DFT results

HgAsP (Pbcm, #57), 2/2 superlattice by mBEEF (remark: doubtful: it includes the strain energy of another functional's geometry) → E_form 0.10 eV/atom
SrHgBi (P63mc, #186) by DFT (r2SCAN) (remark: doubtful) → calculated Eg 0.00 eV
BaCo3Pb2 (P6/mmm) by DFT (r2SCAN) (remark: doubtful) → electron spin polarization in an energy window around EF -41.05 %, largest local spin magnetic moment μ_spin 1.405 μ_B
HfNiGe (P-6m2, #187) by PET-OMat-S (machine-learned potential) → E_form -0.66 eV/atom
SrLiCuO2 (Imma, #74), 1/1 superlattice by hybrid DFT (HSE06) → E_form -1.79 eV/atom
Fe6AlGa (Pmmn, #59), 2/2 superlattice by PET-OMat-S (machine-learned potential) → G_VRH 43.01 GPa, VRH Young's modulus 115.0 GPa, VRH Poisson's ratio 0.338, polycrystalline longitudinal sound velocity 4.807 km/s, polycrystalline shear wave velocity 2.381 km/s, Debye temperature from elastic wave velocities 349.4 K
HgCu2SbS4 (I-42m, #121) by MN12-L (remark: doubtful: the average over energy may be far from the value at the Fermi level itself, and can even change the other way) → density of states N(E) averaged over approximately EF ± 0.4 eV 0.304 states/eV per atom
La2Ni2SnSiN2 (P4mm, #99), 1/1 superlattice by r²SCAN+rVV10 → density of states N(E) averaged over approximately EF ± 0.4 eV 0.398 states/eV per atom
Ir2PtNi (I-4m2, #119) by DFT (r2SCAN) → mean atomic volume 13.6 A^3/atom
PtSnO (Pca21, #29) by DFT-PBEsol → mh* (harmonic average over directions) 1.100 m_0
YScC3N6 (P21/m, #11), 2/2 superlattice by DFT (r2SCAN) → average nearest-neighbor distance around Y (CN = 7) 2.406 Å, average nearest-neighbor distance around Sc (CN = 7) 2.321 Å
Cu6InSn (P4/nmm, #129), 2/2 superlattice by vdW-DF3-opt1 → mean atomic volume 13.8 A^3/atom